First-principles data

InGaZnO<sub>4</sub> quenched into the amorphous state at 3 K ps⁻¹, O atom (bonded to 1 In, 1 Ga and 2 Zn; 2.84 Å from the defect) at an O vacancy holding one H (charge +1; as H on metal; the missing O was bonded to 3 In and 1 Zn; nearest metals In at 2.1 Å, In at 2.1 Å, In at 2.5 Å, Zn at 2.7 Å and Ga at 3.1 Å) | HSE06 on r2SCAN geometries (remark: such values missed their lab check; a learned potential made the glass; the sign means little, as η is near 1) | ¹⁷O C_Q 2.51 MHz